{"compound": "otherwise H-covered Si(001)-2×1", "system": "reaction SbH3(g) → SbH2* + H* (dissociative adsorption; SbH2 goes to the Ge atom and H to the Si atom) at the two atoms of one dimer (bare Si and bare Ge), 2.36 nm² cell", "method": "HSE06-D3(BJ)//r2SCAN+rVV10", "remark": "not checked against measurements", "adsorption energy before reaction (negative if bound) [eV]": -1.07, "reaction energy (from the separated reactants to the product) [eV]": -2.68}
{"compound": "dimerized Si(100)-(2×1), θ(H) = 1 ML, one H on every dimer atom", "system": "reaction Si-H* + SiMe3(NEt2) → Si-SiMe3* + HNEt2 (ligand exchange on a hydrogen-ended surface), 1.18 nm² cell", "method": "HSE06-D3(BJ)//r2SCAN+rVV10", "remark": "not checked against measurements", "adsorption energy before reaction (negative if bound) [eV]": -0.69, "reaction energy (from the separated reactants to the separated products) [eV]": -0.20, "reaction energy (from the separated reactants to the adsorbed products, before desorption) [eV]": -0.59, "desorption energy of the gaseous product [eV]": 0.38}